First-principles data

Crystal	Symmetry	Theory	Result
Pd5Ta	No. 65	r2SCAN meta-GGA	permittivity at 633 nm (ε1) 5.0; permittivity at 633 nm (ε2) 37
C11H13NO3	No. 2	r2SCAN+rVV10 shifted to the HSE06 gap	refractive index at long wavelengths 1.74; electronic permittivity 3.03; refractive index at 589 nm 1.79; birefringence at long wavelengths 0.388; birefringence at 589 nm 0.446; Abbe number 20
PdSc2Se	No. 63	r2SCAN meta-GGA	mean Bader basin volume (Sc) 11.4 Å³; mean Bader basin volume (Pd) 27.5 Å³; mean Bader basin volume (Se) 28.4 Å³
NpCr3Na4S8	No. 166	r2SCAN meta-GGA	mean Bader basin volume (Na) 9.1 Å³; mean Bader basin volume (Cr) 10.4 Å³; mean Bader basin volume (Np) 18.9 Å³; mean Bader basin volume (S) 28.0 Å³
Ga3RuTi2	No. 194	r2SCAN meta-GGA	electrons per atom (filled shells, Ti 3d) 2.8; band centre from the Fermi level (filled shells, Ti 3d) -1.58 eV; electrons per atom (filled shells, Ru 4d) 7.4; band centre from the Fermi level (filled shells, Ru 4d) -2.68 eV; electrons per atom (filled shells, Ga 4s) 1.0; band centre from the Fermi level (filled shells, Ga 4s) -7.58 eV
PuY2CeO8	No. 47	HSE06 hybrid DFT	computed least direct gap 1.62 eV
PtRuMg4La2	No. 38	r2SCAN meta-GGA	elastic constant (C44) 22.1 GPa; elastic constant (C55) 28.7 GPa; elastic constant (C66) 44.9 GPa
VNiMg14O16	No. 47	r2SCAN+U	electron effective mass 22.00 electron masses
Ta3Ge2	No. 127	r2SCAN meta-GGA	volume 16.5 Å³ per atom
Ag2HfIn	Fm-3m	r2SCAN meta-GGA	states at Fermi level with spin-orbit coupling 0.34 per eV per atom
Ga3Co2Y3	No. 63	r2SCAN meta-GGA	largest spin moment within a sphere 1.48 μB; best other order less best altermagnet -7.8 meV per magnetic atom
CoBaRbH6	No. 216	r2SCAN + SOC	valence split off energy 0.083 eV; valence spin splitting 0.00 meV; conduction spin splitting 0.00 meV
PtSr3Ba	No. 31	r2SCAN+rVV10	states at the Fermi level 0.57 per eV per atom
Cu3PdCa2P4	No. 115	r2SCAN meta-GGA	interband ε2 (3 eV) 10; interband ε2 (5 eV) 7.1
aktashite (Hg3Cu6As4S12)	-	r2SCAN meta-GGA	bulk over shear modulus 2.54; longitudinal sound speed 4.15 km/s; transverse sound speed 2.11 km/s; mean sound speed 2.36 km/s; Debye temperature 257 K; minimum lattice thermal conductivity 0.62 W/(m K)
Rb3KOs2O8	P-3m1	r2SCAN meta-GGA	formation energy -1.51 eV per atom
Ti5Cs2O11	No. 12	r2SCAN meta-GGA	volume 15.7 Å³ per atom
In4Rh2YSr	No. 38	r2SCAN meta-GGA	mean Bader basin volume (Sr) 18.3 Å³; mean Bader basin volume (Y) 17.5 Å³; mean Bader basin volume (Rh) 24.0 Å³; mean Bader basin volume (In) 24.3 Å³
AgPd7	No. 225	r2SCAN meta-GGA	volume 15.2 Å³ per atom
YVO3	P63cm	r2SCAN+U	magnetic moment 0.00 μB per atom
Ru5V3	No. 55	r2SCAN meta-GGA	nearest neighbours (V–Ru) 2.42 Å
Ga2InMg	No. 63	r2SCAN meta-GGA	plasma frequency 7.42 eV; rms Fermi velocity 11.0 ×10⁵ m/s; resistivity times mean free path 10.6 ×10⁻¹⁶ Ω m²; lowest plasma frequency 5.14 eV; highest plasma frequency 8.73 eV; resistivity times mean free path along best axis 7.48 ×10⁻¹⁶ Ω m²
C6H11N3O3	No. 4	r2SCAN+rVV10	bulk over shear modulus 2.45; longitudinal sound speed 4.24 km/s; transverse sound speed 2.18 km/s; mean sound speed 2.44 km/s; Debye temperature 350 K; minimum lattice thermal conductivity 1.1 W/(m K)
Pd2Fe2Hf3As4	No. 6	r2SCAN meta-GGA	states at Fermi level with spin-orbit coupling 0.16 per eV per atom
W2Ir3B5	Imm2	r2SCAN meta-GGA	volume 10.6 Å³ per atom
ScNi2	Fd-3m	r2SCAN meta-GGA	field gradient Vzz (Sc) 0.00 ×10²¹ V/m²; field gradient Vzz (Ni) -4.06 ×10²¹ V/m²; field gradient's asymmetry (Ni) 0.00; quadrupole coupling size (Ni) 15.9 MHz; highest NQR line (Ni) 7.96 MHz
Ru3MgLa2Sr2O12	No. 14	r2SCAN meta-GGA	mean Bader basin volume (Sr) 15.2 Å³; mean Bader basin volume (La) 17.6 Å³; mean Bader basin volume (Mg) 4.3 Å³; mean Bader basin volume (Ru) 10.5 Å³; mean Bader basin volume (O) 11.9 Å³
CrY6Sb2	No. 189	r2SCAN+rVV10	mean Bader basin volume (Y) 20.9 Å³; mean Bader basin volume (Cr) 40.6 Å³; mean Bader basin volume (Sb) 43.3 Å³
Al2In2Sr3	No. 71	r2SCAN meta-GGA	colour CIELAB (L*) 74; colour CIELAB (a*) 0.00; colour CIELAB (b*) 2; colour CIELAB (C*) 2
MgCd(NO2)4·2H2O	No. 15	r2SCAN meta-GGA	electron mass (at 7° from the normal to the ab plane) 9.7 m_e; electron mass (at 7° from a) 12 m_e; electron mass (along b) 19 m_e
Pd9Ni2Mn	No. 123	r2SCAN meta-GGA	computed band gap 0.00 eV
AgCm3SnS7	No. 173	r2SCAN meta-GGA	formation energy -1.55 eV per atom